| formula | symmetry | theory | result |
|---|---|---|---|
| hexagonal CoNiAs | P-62m, #189 | AM05 | E_f -0.25 eV atom⁻¹ |
| orthorhombic calcium trisulfide (CaS3) | Aea2, #41 | DFT (PBEsol) | hole eff. mass (directional harmonic avg.) 0.606 m₀; highest Γ-point phonon frequency of the simulation cell 479.6 cm^-1 |
| cubic aluminum niobate (AlNbO4) | F-43m, #216 | r2SCAN meta-GGA | lowest zone-center optical phonon frequency (negative if imaginary) 43.03 cm^-1 |
| tetragonal CdIn2SnN4 | I-42m, #121 | DFT-LDA | volume per atom 15.0 Å3/atom |